Computed values

Compound & Symmetry & Functional & Result \\
\hline
VRbCl6 & C2/m, monoclinic & hybrid DFT (HSE06) & computed E_g 1.8 eV \\
La5C2I9 & P-1, triclinic & r2SCAN+rVV10 & effective electron mass at 4° to the b* axis 1.9 m_e; m_e* (28° from a*) 3.6 m_e; electron effective mass m_e* at 3° to [101] 6.0 m_e \\
CoY4B14 & P4/mnc, tetragonal & DFT (r2SCAN) & electronic density of states at the Fermi level N(E_F) 0.26 per eV per atom \\
Hf6O & R-3, rhombohedral & DFT (r2SCAN) & electronic density of states at the Fermi level N(E_F) 0.26 per eV per atom \\
AgF3 & Pnma, orthorhombic & DFT (r2SCAN) & Pugh's ductility index (B/G) 0.90; v_l 2.86 km/s; transverse sound velocity 1.91 km/s; mean acoustic wave velocity 2.09 km/s; Debye temperature T_D 249 K; minimum phonon thermal conductivity 0.60 W m-1 K-1 \\
PtIrTi6 & Pm-3, cubic & DFT (r2SCAN) & average spin moment m_s per Ti site including the moments it induces 0.47 Bohr magnetons \\
W3CeRb2O12 & R-3m, rhombohedral & DFT (r2SCAN) & Rb 4p orbital occupancy per atom 6.0; barycentre of the filled part of the Rb 4p band referenced to the valence band edge E_v -9.38 eV; Ce 5d orbital occupancy per atom 1.4; barycentre of the filled part of the Ce 5d band referenced to the valence band edge E_v -2.74 eV; Ce 4f orbital occupancy per atom 0.9; barycentre of the filled part of the Ce 4f band referenced to the valence band edge E_v -1.25 eV \\
SrNb2O11P2 & R-3m, rhombohedral & hybrid DFT (HSE06) & computed minimum direct band gap 3.38 eV; computed E_gap with SO coupling 3.36 eV \\